Computed values

C18H17NO (P-1) was studied in r²SCAN+rVV10, where its gap slope with pressure equals -75.0 meV/GPa, its calculated gap slope with log volume equals 0.93 eV, its calculated least direct gap slope with log volume equals 0.75 eV and its hydrostatic bulk modulus equals 12.4 GPa.